Simulation summary

Compound	Space group	Method	Remark	Result
tetragonal Ni2Zr3B2N3	I4/mmm, tetragonal	r2SCAN	-	V_zz(Ni) -1.32 ×10²¹ V/m²; EFG asymmetry parameter η at the Ni site 0.00; magnitude of e²qQ/h at the Ni site 5.16 MHz; highest Ni NQR frequency 2.58 MHz; V_zz(B) -0.66 ×10²¹ V/m²; EFG asymmetry parameter η at the B site 0.00
orthorhombic Cs2VBr5Cl	Fmm2, orthorhombic	r2SCAN+U+rVV10 shifted to the HSE06 gap	-	refractive index n_a at 589 nm 2.67; n (E ∥ b, λ = 589 nm) 2.64; refractive index n_c at 589 nm 2.41
orthorhombic RbTlCu2I4	I222, orthorhombic	r2SCAN+rVV10	-	ΔE(VB1–VB2) 0.14 eV
Cs3Re2NCl10	I4/mmm	r2SCAN+rVV10	-	n(Cs 5p) per atom summed over filled states 6.0; centre of gravity of the occupied Cs 5p states with respect to the top of the valence band -6.70 eV; n(Re 5d) per atom summed over filled states 4.8; centre of gravity of the occupied Re 5d states with respect to the top of the valence band -3.48 eV; n(N 2p) per atom summed over filled states 3.6; centre of gravity of the occupied N 2p states with respect to the top of the valence band -4.51 eV
Rb2CoO3	Cmce	r2SCAN+U	-	VB1–VB2 splitting in the spin channel of the VBM 0.00 eV
triclinic C22H24N4O4Zn	P-1, triclinic	r2SCAN+rVV10	-	energy above the convex hull 210 meV atom⁻¹; cohesive energy E_c 4.86 eV per atom; density 1.48 g/cc
LaIrPd	Imma	r2SCAN	-	real part of the dielectric function at 633 nm -3.8; imaginary part of the dielectric constant at a wavelength of 633 nm 24
hexagonal Ag2Ga6Al	P-6m2, hexagonal	r2SCAN	-	ω_p 9.12 eV; rms electron group velocity at E_F 12.4 ×10⁵ m/s; resistivity–mean free path product (ρλ) 8.02 ×10⁻¹⁶ Ω m²; ħω_p,min 9.11 eV; maximum plasma frequency 9.13 eV; figure of merit ρλ along the optimal transport axis 7.53 ×10⁻¹⁶ Ω m²
orthorhombic TaNb3W2Mo6	Immm, orthorhombic	r2SCAN	-	n(Ta 5d) per atom summed over filled states 3.9; centre of gravity of the occupied Ta 5d states with respect to the Fermi energy -2.17 eV; n(Nb 4d) per atom summed over filled states 4.2; centre of gravity of the occupied Nb 4d states with respect to the Fermi energy -2.31 eV; n(W 5d) per atom summed over filled states 4.9; centre of gravity of the occupied W 5d states with respect to the Fermi energy -2.47 eV
TiTaW6	P4/mmm	r2SCAN	-	theoretical band gap with SOC 0.00 eV
monoclinic YGa3Al2	C2/c, monoclinic	r2SCAN	-	n(Y 4d) per atom summed over filled states 2.1; centre of gravity of the occupied Y 4d states with respect to the Fermi energy -2.38 eV; n(Ga 4s) per atom summed over filled states 1.0; centre of gravity of the occupied Ga 4s states with respect to the Fermi energy -6.63 eV; n(Ga 4p) per atom summed over filled states 2.1; centre of gravity of the occupied Ga 4p states with respect to the Fermi energy -3.55 eV
tetragonal HfPdPt6	P4/mmm, tetragonal	r2SCAN	metallic, and in good metals electrons carry most of the heat	ratio of bulk to shear moduli (K/G) 2.81; longitudinal speed of sound 4.35 km/s; shear sound velocity 2.14 km/s; average sound velocity 2.40 km/s; Debye temperature 286 K; minimum phonon thermal conductivity 0.77 W/mK
Ag3AsS4	Pmn21	HSE06	-	theoretical electronic band gap 1.57 eV
NbSe3	P21/m	r2SCAN+rVV10	-	real part of the dielectric function at 633 nm 4.1; imaginary part of the dielectric constant at a wavelength of 633 nm 5.8
hexagonal Sc3RhIn3Sn2	P-62m, hexagonal	r2SCAN	-	avg. Bader vol. (Sc) 13.2 Å3; avg. Bader vol. (Rh) 23.4 Å3; avg. Bader vol. (In) 22.6 Å3; avg. Bader vol. (Sn) 33.3 Å3
MgZnGe	Pnma	r2SCAN	-	elastic constant C44 17.3 GPa; elastic constant C55 40.6 GPa; elastic constant C66 12.5 GPa
Sc4Sb2TeSe	P2/m	r2SCAN	-	Fermi-level DOS including spin-orbit effects 0.50 per eV per atom
orthorhombic Ti2TaPt	Ama2, orthorhombic	r2SCAN	-	Ti 3d partial density of states at the Fermi level per eV per Ti atom 0.78; Ta 5d partial density of states at the Fermi level per eV per Ta atom 0.67; Pt 5d partial density of states at the Fermi level per eV per Pt atom 0.22
rhombohedral ThPtAl4Ge2	R-3m, rhombohedral	r2SCAN	-	distance between the nearest platinum and aluminum atoms 2.50 Å; distance between the nearest aluminum and germanium atoms 2.60 Å; distance between the nearest thorium and germanium atoms 3.04 Å
rhombohedral TmHIBr	R3m, rhombohedral	r2SCAN+rVV10 shifted to the HSE06 gap	-	ordinary-ray index of refraction at a wavelength of 589 nm 2.33; refractive index n_c at 589 nm 2.26
GdLuS3	Cmcm	r2SCAN	-	electron effective mass m* 0.57 m_0
orthorhombic Tl2CuCoO4	Fddd, orthorhombic	HSE06	-	theoretical smallest direct gap 1.73 eV; theoretical band gap with SOC 1.58 eV
K2Mn(SeO4)2·2H2O	P-1	r2SCAN+U	-	average Bader charge of K 0.89 e; average Bader charge of Mn 1.62 e; average Bader charge of H 0.63 e; average Bader charge of Se 2.96 e; average Bader charge of O -1.19 e
LiCu3S2	Ibam	r2SCAN	-	V/N 17.8 A^3/atom